Formula & Symmetry & Case & Functional & Remark & Result \\
\hline
BaSr2CaSe4 & P2/m & Sb substituting for Se (next to 2 Ba, 1 Ca and 3 Sr), 1 in 16 & PET-OMat-S (machine-learned potential) & - & ΔE_sub 3.15 eV \\
Ba₂Se₃ (010) & Cmc2₁ & 4.4 Å film & r²SCAN & - & calculated lowest direct band-gap energy E_dir 2.294 eV \\
Al₅As₂Sb₃ & R3m & neutral vacant aluminum site (site 5 of 5), 40-atom cell & AM05 & doubtful & net spin magnetization integrated over the cell 0.982 μB \\
NbYN₂ (11-20) & P6₃/mmc & 7.9 Å film & LDA & - & average DOS within approximately ±0.2 eV of the Fermi level 0.525 states/eV per atom \\
Sc3RhGa2 & P4/mmm & - & HSE06 & - & average DOS within approximately ±0.4 eV of the Fermi level 0.349 states/eV per atom \\
In₂PAs (100) & Pmn2₁ & 6.3 Å film & HISS & - & calculated Eg 1.32 eV \\
AlZr₃C₂ MAX phase & P6₃/mmc & selenium replacing carbon, 1 in 12 & LDA & - & average DOS within approximately ±0.4 eV of the Fermi level 0.333 states/eV per atom \\
Al₃Sc₅ & I4/mmm & - & OFR2 & - & average DOS within approximately ±0.2 eV of the Fermi level 0.947 states/eV per atom \\
Sc₂Zr₆Si & Immm & - & HSE06 & - & E_f -0.12 eV/atom \\
Pb2AlTaO6 & R-3 & Si substituting for Al, 1 in 4 & GAM & doubtful: the moment doesn't fit the electron count, so bands are partly filled on this k-mesh & net spin magnetization integrated over the cell 0.777 μB; highest spin magnetic moment among all atomic sites 0.157 μB \\
LaO2 & Amm2 & - & r2SCAN+D4 & doubtful: it includes the strain energy of another functional's geometry & E_f -3.20 eV/atom \\
Hf6Al2N & Fm-3m & (111) surface, 15.0 Å film & r2SCAN+SOC & - & average DOS within approximately ±0.2 eV of the Fermi level 0.858 states/eV per atom \\
BaAgSF & P4/nmm & (100) surface, 4.2 Å film & r²SCAN & - & valence band maximum below the vacuum level 4.34 eV \\
Ca2CuF8 & C2/m & - & PBEsol+D3(BJ) & - & highest spin magnetic moment among all atomic sites 0.000 μB \\
Ca₄SrBaP₄ & C2/m & - & LMBJ & doubtful & electron effective mass 0.82 m_e \\
Sr₂TeBr₂ (11-20) & P-3m1 & 9.5 Å film & GGA-PBEsol & - & valence band maximum below the vacuum level 4.70 eV \\
RbCsH₂ & P4/mmm & - & r²SCAN & - & lattice parameter along the a axis 3.704 Å; lattice parameter c 7.406 Å \\
PtW & Amm2 & - & r²SCAN & - & lattice parameter along the a axis 4.488 Å; b-axis length 8.471 Å; lattice parameter c 4.845 Å \\
Sn₃Ge₄Si₅ & Pm & - & HSE06 & - & calculated widest DOS gap near the Fermi level EF 0.406 eV; calculated electronic gap between occupied and empty levels 0.406 eV \\
MoV₂Si & Ama2 & neutral vacant silicon site, 32-atom cell & r2SCAN+SOC & - & average DOS within approximately ±0.4 eV of the Fermi level 0.877 states/eV per atom \\
Ag₃PdSc₄ (110) & P4/mmm & 9.4 Å film & GGA-PBEsol & doubtful: the k-mesh, or the interpolation on it, may be too coarse & average DOS within approximately ±0.2 eV of the Fermi level 0.942 states/eV per atom \\
GaCu₂Zr & Fm-3m & mercury replacing gallium, 1 in 8 & GGA-PBEsol & doubtful & ΔE_sub 0.37 eV \\
CdBa₂Sb₂ (100) & Cmc2₁ & 4.9 Å film & HSEsol & - & calculated Eg 1.63 eV \\
orthorhombic calcium ferrate(IV) & - & - & mBEEF & - & magnetic moment per atom 0.77 μB per atom \\
Al₃In₂P₅ (100) & C2 & 13.3 Å film & HSEsol & - & EA 3.42 eV \\
Mg₂SeTe (11-20) & R-3m & 10.0 Å film & MACE-MPA-0 (machine-learned potential) & - & surface energy per unit area 0.45 J m⁻² \\
Ga₄N₂PAs & Amm2 & antimony replacing arsenic, 1 in 6 & HISS & - & calculated electronic gap between occupied and empty levels 0.101 eV \\
ScSmSi & I4/mmm & - & MVS & - & calculated Eg 0.00 eV \\
As₂SSe₂ & P-1 & silicon replacing arsenic (next to 3 Se), 1 in 12 & rev-vdW-DF2 & - & calculated electronic gap between occupied and empty levels 0.000 eV \\
Ta₅HfC₆ & C2/m & - & r²SCAN & - & average DOS within approximately ±0.4 eV of the Fermi level 0.265 states/eV per atom \\
Rb4GaI5 & I4 & (110) surface, 15.9 Å film & LDA & - & calculated Eg 3.20 eV \\
TlCaSBr & R3m & - & HSE06 & - & calculated Eg 3.10 eV \\